Crystal & Symmetry & Case & Functional & Remark & ΔE$_f$ [eV atom⁻¹] & experiment \\
\hline
YZn4Ga2 & Cmmm & - & r2SCAN & - & -0.34 & - \\
Hf$_2$TaSe$_3$Te$_3$ & Cm & - & rVV10 & - & -0.81 & - \\
Ba3Ag4Sn2 & C2/m & - & LDA & doubtful: it includes the strain energy of another functional's geometry & -0.39 & - \\
Ti2Ru3Ga & P-3m1 & - & MS-B86bl & doubtful: it includes the strain energy of another functional's geometry & -0.74 & - \\
Sr2ScO3F & P4/nmm & - & r²SCAN+D3(BJ)-ATM & doubtful: it includes the strain energy of another functional's geometry & -3.62 & - \\
InGa$_4$AsSb$_4$ & Cm & - & PBEsol & - & -0.13 & - \\
LaRh$_4$Ge$_2$ & P4$_2$/mnm & - & HSE06 & doubtful: it includes the strain energy of another functional's geometry & -0.84 & - \\
Co4In3Sn4Pb & Amm2 & - & optB88-vdW & doubtful: it includes the strain energy of another functional's geometry & 0.03 & - \\
ScBi$_2$InO$_6$ & R3 & - & PBEsol & - & -1.93 & - \\
Al$_2$VO$_5$ & Cmcm & - & r²SCAN+D3(BJ)-ATM & doubtful: it includes the strain energy of another functional's geometry & -3.03 & - \\
Ti$_2$W$_2$AlC$_3$ & P6$_3$mc & - & r2SCAN & - & -0.58 & - \\
SrN & C2/m & - & TM & doubtful: it includes the strain energy of another functional's geometry & -0.59 & - \\
RbCdInIBr$_5$ & P1 & - & MACE-MPA-0+D3(BJ) (machine-learned potential) & - & -1.30 & - \\
MoB & Pnma & - & r²SCAN+SOC & - & -0.48 & MoB (phase not stated): formation enthalpy -88 kJ/mol \\
Cd2Hg2SeTe2S & Cm & - & PBEsol & - & -0.30 & - \\
CaAs$_2$ & Pnma & - & r2SCAN & - & -0.87 & - \\
Mo$_6$Ni$_7$ & R-3m & - & PBEsol & - & -0.06 & - \\
Ag$_6$Cu & R-3 & - & PET-OMAD-S (machine-learned potential) & - & 0.05 & - \\
Nb$_2$MoGe$_2$ & P4/mbm & - & PBEsol & - & -0.36 & - \\
Au$_8$In$_2$Ge & Immm & - & r2SCAN & - & -0.05 & - \\
Sc$_3$Hf$_3$Ti$_2$N$_8$ & R-3m & - & PBEsol & - & -1.98 & - \\
MgCo$_2$O$_3$ & Immm & - & BEEF-vdW & not the ground state; doubtful: it includes the strain energy of another functional's geometry & -1.34 & - \\
NbS$_2$ & P-6m2 & 2D sheet, 1 layer thick & vdW-DF-C09 & - & -1.25 & - \\
NbCu2 & P6/mmm & - & HSE06 & doubtful: it includes the strain energy of another functional's geometry & 0.04 & - \\